Calculated properties

formula	symmetry	theory	lowest optical phonon at the zone centre (negative if imaginary) [cm⁻¹]
tetragonal GaNa₃I₄	I4/mmm, tetragonal	PET-OMat-S (machine-learned potential)	33.75